{"compound": "crystal of GaSe with phosphorus doping of 10^20.7 per cm³, thermally annealed at 500 °C following 500 °C growth at anion share 1 under hydrogen at 10^0 bar", "method": "HSE06 defect and phase energies in mass-action equilibrium", "thermodynamic supersaturation [eV]": 0.493}